DFT results

GW (G0W0@r²SCAN) gives InGaAl2N4 (space group I-42m) (-1.2% biaxial strain in the (001) plane) a calculated band gap of 3.35 eV. PBE0 predicts that HgMg5S3Se3 (space group P3m1) has a calculated band gap of 2.98 eV. PET-OMAD-S (machine-learned potential) predicts that ZrTe2 (space group P21/m) has a Voigt–Reuss–Hill shear modulus of 26.87 GPa, an E_VRH of 69.72 GPa, a polycrystalline Poisson's ratio ν (Hill average) of 0.297, a polycrystalline P-wave velocity of 3.661 km s⁻¹, a transverse elastic wave velocity in the polycrystal of 1.966 km s⁻¹ and a θ_D from elastic constants of 216.3 K. PBEsol+D3(BJ) gives Ba2CdIn2O6 (space group C2/m) a conduction-band effective mass of 0.35 m_0.